r2SCAN+rVV10 gives AlO(CO3) [Ama2] a net magnetic moment of 0.00 μB/atom.
r2SCAN+rVV10 gives ThZr$_{2}$S$_{6}$ (thorium zirconium sulfide) [P31m] a net magnetic moment of 0.00 μB/atom.
r2SCAN+U predicts that Ni$_{6}$PtO$_{8}$ (nickel platinum oxide) [Fm-3m] has a net magnetic moment of 0.00 μB/atom.
DFT (r2SCAN) gives NaAgSiF$_{6}$ [C2/m] a net magnetic moment of 0.00 μB/atom.
DFT (PBEsol) gives CoPd$_{3}$S$_{4}$ (cobalt palladium sulfide) [P4$_{2}$/m] a net magnetic moment of 0.12 μB/atom.
r2SCANh predicts that Na2Ta4O11 [R-3c] has a net magnetic moment of 0.00 μB/atom.
DFT (r2SCAN) gives the Co-Ni-Ir-In compound CoNiIr$_{3}$In$_{2}$ [P6$_{3}$/mmc] a net magnetic moment of 0.69 μB/atom.
r2SCAN+rVV10 predicts that NbCo$_{2}$CdP$_{3}$ (niobium cobalt cadmium phosphide) [Pmm2] has a net magnetic moment of 0.00 μB/atom.
DFT (r2SCAN) gives brown phase BaNd$_{2}$CuO$_{5}$ (remark: 4f moments left out; the magnetic order is undecided) a net magnetic moment of 0.11 μB/atom.
r2SCAN+rVV10 predicts that NiCoSnS4 [Pnma] has a net magnetic moment of 0.00 μB/atom.
DFT (r2SCAN) predicts that SrRh$_{2}$Ge$_{4}$ (strontium rhodium germanide) [P4/mmm] (remark: the magnetic order is undecided) has a net magnetic moment of 0.00 μB/atom.
DFT (PBEsol) gives hexagonal Pd2Ge [P-62m] a net magnetic moment of 0.00 μB/atom.
DFT (r2SCAN) gives Ta3N4 [Amm2] a net magnetic moment of 0.00 μB/atom.
DFT (r2SCAN) predicts that Bi$_{3}$HfIr$_{4}$O$_{14}$ (bismuth hafnium iridium oxide) [R-3m] (remark: the magnetic order is undecided) has a net magnetic moment of 0.02 μB/atom.
r2SCAN+rVV10 predicts that MgPdInSb$_{3}$ (magnesium palladium indium antimonide) [P4/nmm] has a net magnetic moment of 0.00 μB/atom.
r2SCAN+rVV10 gives ScInSe3 [R-3m] a net magnetic moment of 0.00 μB/atom.
DFT (r2SCAN) gives W$_{3}$Re$_{2}$B$_{4}$C$_{3}$ [P3m1] a net magnetic moment of 0.00 μB/atom.
DFT (r2SCAN) predicts that YCu$_{3}$Ge$_{2}$ (yttrium copper germanide) [Cmcm] has a net magnetic moment of 0.00 μB/atom.
DFT (r2SCAN) gives LaCo9Si4 [I4/mcm] a net magnetic moment of 0.72 μB/atom.
r2SCAN+rVV10 gives alpha-BBO (barium borate) a net magnetic moment of 0.00 μB/atom.
DFT (r2SCAN) predicts that V$_{2}$CrB$_{5}$ (vanadium chromium boride) [Cmcm] has a net magnetic moment of 0.00 μB/atom.
DFT (r2SCAN) gives Sr$_{2}$LaSi (strontium lanthanum silicide) [P2$_{1}$/c] (remark: the magnetic order is undecided) a net magnetic moment of 0.14 μB/atom.
r2SCAN+rVV10 gives RuWO$_{6}$ (ruthenium tungsten oxide) [P4/m] a net magnetic moment of 0.00 μB/atom.
DFT (r2SCAN) gives CaAlGe$_{3}$ (calcium aluminum germanide) [R-3m] a net magnetic moment of 0.00 μB/atom.
B3LYP gives β-TaON [P21/c] a net magnetic moment of 0.00 μB/atom.
r2SCAN+rVV10 predicts that CrNb3Se8 [R3m] has a net magnetic moment of 0.00 μB/atom.
r2SCAN+rVV10 gives K$_{2}$BaTe$_{2}$ (potassium barium telluride) [Cmc2$_{1}$] a net magnetic moment of 0.00 μB/atom.
DFT (r2SCAN) gives Zr$_{2}$TiO$_{6}$ (zirconium titanium oxide) [P2$_{1}$/c] a net magnetic moment of 0.00 μB/atom.
DFT (r2SCAN) predicts that the Mn-Cu-Zn compound Mn$_{2}$CuZn [P4mm] has a net magnetic moment of 0.00 μB/atom.
r2SCAN+U predicts that CoCrO$_{4}$H$_{2}$ [R-3m] has a net magnetic moment of 0.00 μB/atom.
r2SCAN+U predicts that Li$_{2}$V(PO$_{4}$)F$_{2}$ [P2$_{1}$/m] (remark: the magnetic order is undecided) has a net magnetic moment of 0.20 μB/atom.
r2SCAN+U+rVV10 gives VMoF$_{8}$ (vanadium molybdenum fluoride) [C2/m] (remark: the magnetic order is undecided) a net magnetic moment of 0.30 μB/atom.